InCu3 [#139] (lattice parameters set to Cu3Al values) was studied in r2SCAN+rVV10, where its density of electronic states g(E) within roughly 0.2 eV on either side of the Fermi level equals 0.265 states/eV per atom and its ⟨vF⟩ equals 12.02 10⁵ m/s.
Nb4Ta3 [#139] (under biaxial strain of -2.4% in the (001) plane, other dimensions fixed) was studied in AM05, where its density of electronic states g(E) within roughly 0.2 eV on either side of the Fermi level equals 1.420 states/eV per atom.